Calculated properties

Q: What does r²SCAN give for AlB₈NbTa₂ [P6/mmm, no. 191]?
A: The imaginary part of the interband dielectric function at 3 eV is 14 and the imaginary part of the interband dielectric function at 5 eV is 9.9.

Task: estimate the r²SCAN result for Ca₂CuMg [Cmcm, no. 63].
Answer: imaginary part of the interband dielectric function at 0.5 eV 95, imaginary part of the interband dielectric function at 0.75 eV 41, imaginary part of the interband dielectric function at 1 eV 26, imaginary part of the interband dielectric function at 1.25 eV 16, imaginary part of the interband dielectric function at 1.5 eV 9.5 and imaginary part of the interband dielectric function at 2 eV 9.2

Q: What does r²SCAN give for Fe₃Ir₄ [I4/mmm, no. 139]?
A: The imaginary part of the interband dielectric function at 0.5 eV is 133, the imaginary part of the interband dielectric function at 0.75 eV is 96, the imaginary part of the interband dielectric function at 1 eV is 72, the imaginary part of the interband dielectric function at 1.25 eV is 54, the imaginary part of the interband dielectric function at 1.5 eV is 38 and the imaginary part of the interband dielectric function at 2 eV is 33.

Q: What does r²SCAN give for La5RhAg4 [P4/mmm]?
A: The imaginary part of the interband dielectric function at 0.5 eV is 79, the imaginary part of the interband dielectric function at 0.75 eV is 37, the imaginary part of the interband dielectric function at 1 eV is 21, the imaginary part of the interband dielectric function at 1.25 eV is 14, the imaginary part of the interband dielectric function at 1.5 eV is 13 and the imaginary part of the interband dielectric function at 2 eV is 14.